Calculated properties

Q: What does r2SCAN give for Y₆NiSi₂S₁₄ (space group P3)?
A: The stiffness matrix element C11 is 127 GPa, the stiffness matrix element C12 is 43.3 GPa, the stiffness matrix element C13 is 58.8 GPa, the stiffness matrix element C33 is 79.4 GPa, the stiffness matrix element C44 is 43.7 GPa and the stiffness matrix element C14 is 1.9 GPa.

Task: estimate the r2SCAN+U result for Rb2NaPu3O12 (space group R-3m).
Answer: principal component of the electric field gradient at the rubidium site 0.93 ×10²¹ V/m², electric field gradient asymmetry η at the rubidium nucleus 0.00, Rb quadrupolar coupling magnitude 2.99 MHz, highest nuclear quadrupole resonance frequency of rubidium 1.49 MHz, principal component of the electric field gradient at the sodium site 0.94 ×10²¹ V/m² and electric field gradient asymmetry η at the sodium nucleus 0.00

Task: estimate the HSE06 result for cesium hexabromouranate(V) (CsUBr₆) (space group R-3m).
Answer: maximum absolute local magnetic moment on U (atomic-sphere integration) 1.16 μ_B

Task: estimate the r2SCAN+U result for Na2NiVF7 (space group Imma).
Answer: E(VB) − E(VB−1) in the spin channel of the valence-band maximum 0.00 eV and ΔE to VB top of opposite spin 1.23 eV

Task: estimate the r2SCAN result for the Mg-Ag-Zn compound Mg₅AgZn₄ (space group P4/mmm).
Answer: interband ε2 at 0.5 eV 102, interband ε2 at 0.75 eV 87, interband ε2 at 1 eV 75, interband ε2 at 1.25 eV 38, interband ε2 at 1.5 eV 26 and interband ε2 at 2 eV 9.5

Task: estimate the r2SCAN result for the Sr-Pd-Sn compound SrPd₃Sn (space group Imma).
Answer: 4d orbital population per Pd atom (occupied states) 9.5, mean energy of the filled palladium 4d states measured from the Fermi level -2.78 eV, 5s orbital population per Sn atom (occupied states) 1.4, mean energy of the filled tin 5s states measured from the Fermi level -7.94 eV, 5p orbital population per Sn atom (occupied states) 2.9 and mean energy of the filled tin 5p states measured from the Fermi level -2.94 eV

Task: estimate the r2SCAN result for the Ta-Mo-Fe compound TaMoFe (space group P4/nmm).
Answer: Fermi-level density of states g(EF) in the presence of SOC 0.54 per eV per atom

Q: What does r2SCAN+U give for YMn2O5 (space group Pbam)?
A: The dE_g/dP is 6.2 meV/GPa, the calculated band gap volume deformation potential is -1.05 eV, the calculated direct band gap deformation potential ∂Eg,dir/∂ln V is -0.97 eV, the fractional change in magnetic moment per fractional change in volume is 0.29 and the bulk modulus B is 169 GPa.

Task: estimate the r2SCAN result for the Ni-Rh-Au compound NiRhAu₂ (space group P4mm).
Answer: PDOS(EF) of nickel 3d orbitals per eV per atom of Ni 0.78, PDOS(EF) of rhodium 4d orbitals per eV per atom of Rh 0.95 and PDOS(EF) of gold 5d orbitals per eV per atom of Au 0.13

Q: What does HSE06 give for Cs2TlCrI6 (space group Fm-3m)?
A: The calculated band gap Eg is 1.9 eV.

Q: What does r2SCAN give for Y4GeAs2Se (space group P2/m)?
A: The Y–As nearest-neighbor distance is 2.87 Å, the Y–Ge nearest-neighbor distance is 2.89 Å and the Y–Se nearest-neighbor distance is 2.94 Å.

Task: estimate the r2SCAN result for TlNbTeO₆ (space group Ima2).
Answer: energy offset between the first and second valence bands 0.00 eV

Task: estimate the r2SCAN result for MgPtIn (space group P-62m).
Answer: ε1 at 633 nm -17 and imaginary dielectric function ε2(633 nm) 16

Task: estimate the r2SCAN result for the La-Zn-Ga-Al compound La₂ZnGa₄Al₃ (space group P-4m2).
Answer: interband ε2 at 3 eV 20 and interband ε2 at 5 eV 6.6

Task: estimate the r2SCAN result for K3Co2Br8 (space group R-3m).
Answer: Curie–Weiss θ 2.3 K

Q: What does r2SCAN+rVV10 give for C₈H₉N₃S (space group P2₁)?
A: The mean atoms-in-molecules (AIM) charge on C is 0.15 e, the mean atoms-in-molecules (AIM) charge on H is 0.17 e, the mean atoms-in-molecules (AIM) charge on N is -0.99 e and the mean atoms-in-molecules (AIM) charge on S is 0.21 e.

Task: estimate the r2SCAN result for the Ba-Sr-Pt compound Ba₆Sr₂Pt (space group Fm-3m).
Answer: μ_0M_s 0.018 T and electron spin polarisation at εF -11 %

Q: What does r2SCAN+SOC give for Sr2SeS (space group R3m)?
A: The SOC-induced valence-band spin splitting is 0.00 meV and the magnitude of the conduction-band spin splitting is 0.00 meV.

Q: What does r2SCAN give for the Ba-Pd-Ag compound BaPd₄Ag₂ (space group I4/mmm)?
A: The average Bader volume of Ba is 22.1 Å^3, the average Bader volume of Pd is 19.0 Å^3 and the average Bader volume of Ag is 17.5 Å^3.

Q: What does r2SCAN+rVV10 give for copper platinum chloride (CuPtCl₆) (space group C2/m)?
A: The absolute local spin moment on Cu including SOC is 0.56 μ_B.

Q: What does r2SCAN give for the Sr-Ni-Rh-Ga compound Sr₂NiRh₃Ga₄ (space group P-4m2)?
A: The 3d orbital population per Ni atom (occupied states) is 8.9, the mean energy of the filled nickel 3d states measured from the Fermi level is -1.74 eV, the 4d orbital population per Rh atom (occupied states) is 8.5, the mean energy of the filled rhodium 4d states measured from the Fermi level is -2.40 eV, the 4s orbital population per Ga atom (occupied states) is 1.3 and the mean energy of the filled gallium 4s states measured from the Fermi level is -6.72 eV.

Task: estimate the r2SCAN result for Sb-121 Mossbauer data on Ba₂Ir₃SbO₁₂ (space group C2).
Answer: δ(Sb) relative to InSb 7.51 mm/s, signed quadrupole coupling constant (QCC) of Sb -1.79 mm/s, principal component of the electric field gradient at the antimony site 4.08 ×10²¹ V/m² and electric field gradient asymmetry η at the antimony nucleus 0.18

Task: estimate the r2SCAN result for Sr₂Ru₂Si₂C (space group C2/m).
Answer: cell volume per atom 20 Å³ per atom

Task: estimate the r2SCAN+SOC result for aluminum niobate (AlNbO₄) (space group Pnc2).
Answer: SOC-induced valence-band spin splitting 0.00 meV and magnitude of the conduction-band spin splitting 48 meV